Simulation summary

## CrN (I4/mmm), +2.4% biaxial strain in the (001) plane, other dimensions held
PW91 results
computed band gap: 0.0 eV

## GeSiO4 (Cmmm), +1% uniaxial strain along [100]
LDA results
computed smallest direct gap: 3.347 eV

## monoclinic ordered WS₀.₅Se₁.₅ (C2/m), +3% biaxial strain in the (100) plane
r2SCAN+D3(BJ) results
lattice constant a: 26.18 Å
lattice constant b: 3.364 Å
lattice constant c: 5.822 Å
density: 8.444 g/cm³
mean distance to the nearest neighbour: 2.487 Å
shortest distance from Se to its first shell of neighbours: 2.545 Å

## tetragonal K₂Mn₂PAs (P4mm)
PBE results
net magnetic moment: 0.0 μB per atom

## trigonal Si₃H (P-3m1)
LDA results
lowest optical phonon at the zone centre (negative if imaginary): 78.23 cm⁻¹

## rhombohedral PtTiN₂ (R-3m)
r²SCAN results
density of states within about 0.2 eV of the Fermi level: 0.558 states/eV per atom
mean Fermi velocity: 4.167 10⁵ m/s

## orthorhombic CrNbS₄ (Cmmm), spins alternating (010) planes
revPBE results
net magnetic moment: 0.0 μB per atom

## tetragonal PbAl₂ZrO₆ (I-42m)
rSCAN results
computed smallest direct gap: 3.051 eV

## orthorhombic Si₂GeO₆ (C222), +1.6% biaxial strain in the (001) plane
rigid-ion Morse (force field) results
volume: 15 Å³ per atom

## Zn6S2Se3Te (Cm)
PBEsol results
formation energy: -0.7 eV per atom

## tetragonal Sr₂TiN₂Br₂ (I4/mmm)
GW (G0W0 from PBE) results
computed band gap: 1.0 eV

## GeBi₂Te₄, nanosheet, +0.8% biaxial strain in its plane
HSE06@PBE results
remark: doubtful
ionization potential: 5.5 eV

## tetragonal SrTiO3 (I4/mcm)
PBE results
energy relative to the P4/mbm structure: -0.82 meV/atom

## rhombohedral lithium indium oxide (R-3m)
r²SCAN results
volume: 14 Å³ per atom

## Ti6VC2N5 (R3m), +1.5% biaxial strain in the (0001) plane
PBEsol results
strain normal to the (0001) plane: -0.939 %

## monoclinic Ti₄CN₃ (C2/m)
r²SCAN results
density of states within about 0.2 eV of the Fermi level: 0.353 states/eV per atom

## trigonal Si₆GeSn₅ (P3m1), -2% biaxial strain in the (0001) plane
PBE results
lattice constant a: 4.131 Å
lattice constant c: 21.07 Å
density: 4.451 g/cm³
mean distance to the nearest neighbour: 2.484 Å
shortest distance from Sn to its first shell of neighbours: 2.568 Å
longest distance from Sn to its first shell of neighbours: 2.857 Å

## rhombohedral SnSi₆C₇ (R3m), +2.25% shear strain between [0001] and [1-100]
LDA results
computed smallest direct gap: 2.276 eV

## SrCaZr2O6 (I-42m), -1% uniaxial strain along [001]
SevenNet-l3i5 (machine-learned potential) results
volume: 14 Å³ per atom

## orthorhombic CaZnO₂ (Cmmm)
MACE-MPA-0 (machine-learned potential) results
lowest optical phonon at the zone centre (negative if imaginary): 66.98 cm⁻¹

## hexagonal ZrMoN₂ (P-6m2)
PBE results
remark: doubtful: it includes the strain energy of another functional's geometry
formation energy: -0.9 eV per atom

## tetragonal Sr₂LaNbO₆ (P4/mmm)
PBE results
formation energy: -2.7 eV per atom

## orthorhombic YInGaN₃ (Imm2)
PBEsol results
volume: 12 Å³ per atom

## rock-salt hafnium monocarbide (Fm-3m), -1% biaxial strain in the (001) plane
PBE results
volume: 12 Å³ per atom